Q: What does harmonic transition-state theory on r2SCAN+rVV10//rev-vdW-DF2 give for the reaction Ru(Me-amd)2(CO)2* → Ru(CH3NC(CH3)NCH2)(Me-amd)(CO)2* + H* on Ru(0001) precovered with 12.6 Si per nm² (1.59 nm² cell, Me-amd: N,N'-dimethylacetamidinate) (remark: the same calculation in rev-vdW-DF2 missed its lab check on clean surfaces' barriers; the layer has a lower arrangement that the search missed; the surface itself rearranges; the search may have missed a lower arrangement of the layer)?
A: The log10 γ at 300 °C, γ = reaction probability per gas-surface collision is -2.2.

Q: What does harmonic transition-state theory on rev-vdW-DF2 give for BH3* decomposition to BH2* and H* on the (321) face of molybdenum carrying 1.8 acetylacetonate groups per square nanometer (1.67 nm² cell, acac: acetylacetonate) (remark: this method missed its lab check on clean surfaces' barriers; the layer has a lower arrangement that the search missed; any barrier to entering the layer is left out)?
A: The log10 of the reactive sticking coefficient at 300 °C, neglecting site blocking by the layer is 0.0.